Computed values

| Formula | Symmetry | System | Functional | Remark | Result |
|---|---|---|---|---|---|
| monoclinic ordered Ge0.5Si2.5N4 | #6 | neutral V(N) (site 3 of 8), 28-atom host supercell | LDA | doubtful | net spin moment of the cell 0.499 μB; largest spin moment on one atom 0.166 μB |
| cubic RuGe2 | #225 | (111) surface plane, thickness t = 10.2 Å | MACE-MPA-0 (machine-learned potential) | - | surface energy 0.6 J/m2 |
| MnCo2 | P-3m1 | Cr substituting for Mn, 1 in 9 | LDA | - | density of states within about 0.4 eV of the Fermi level 1.502 states/eV per atom |
| L11 PtCu | #166 | neutral Cu(Pt), 32-atom supercell, Cu-rich conditions | MACE-MPA-0 (machine-learned potential) | - | formation energy -0.1 eV |
| Ni2GaAs | Pmn21 | - | MACE-MPA-0 (machine-learned potential) | - | lowest optical phonon at the zone centre (negative if imaginary) 79.92 cm⁻¹ |
| orthorhombic RuB2 | - | neutral V(B), 24-atom supercell, Ru-rich conditions | GGA-PBEsol | - | formation energy 0.8 eV |
| monoclinic Ge8S2Se3Te3 | #6 | - | rVV10 | - | lattice constant a 8.984 Å; lattice constant b 4.040 Å; lattice constant c 11.66 Å; β of the conventional cell 90.54 ° |
| rhombohedral Pb4S2SeTe | #160 | Br(Se), 1 of 4 replaced | GGA-PBEsol | - | calculated widest gap near the Fermi level 0.356 eV; calculated gap between filled and empty levels 0.000 eV |
| tetragonal LaScTaNbO8 | #82 | - | rSCAN | - | volume 12 Å³/atom |
| orthorhombic TiSi3O8 | #71 | F(O) (site 2 of 3), 1 of 24 replaced | SevenNet-0 (machine-learned potential) | - | substitution energy 0.0 eV |
| trigonal BaSrGa3Al | #156 | - | PET-OMAD-S (machine-learned potential) | - | shear modulus (Hill average) 26.75 GPa; Young's modulus (Hill average) 65.18 GPa; elastic constant C11 87.60 GPa; elastic constant C12 25.72 GPa; elastic constant C13 17.50 GPa; elastic constant C33 58.82 GPa |
| ZrPtS2Se2 | - | I substituting for S (next to 1 Pt and 2 Zr) in a sheet, 8.33% I | HSEsol | doubtful | ionization potential 6.1 eV |